We ran SevenNet-0 (machine-learned potential) on cubic CoSi [Fm-3m] and found that its total energy with respect to the P213 structure is 535.5 meV per atom.

We ran DFT (PBE) on alpha-quartz SiO2 [P3221] and found that its total energy with respect to the P213 structure is 5.46 meV per atom.

We ran PBE+D2 on cubic MnSi [F-43m] (remark: doubtful: it includes the strain energy of another functional's geometry) and found that its total energy with respect to the P213 structure is 1292 meV per atom.

When cubic FeSi [F-43m] is calculated with PET-OMat-S (machine-learned potential), the total energy with respect to the P213 structure is 1224 meV per atom.

We ran DFT (PBE) on cubic RuSi [F-43m] and found that its total energy with respect to the P213 structure is 922.6 meV per atom.

When hexagonal NiSi [P63/mmc] (atoms initially in the NiAs-type arrangement) is calculated with TPSS (remark: doubtful: it includes the strain energy of another functional's geometry), the total energy with respect to the P213 structure is 76.24 meV per atom.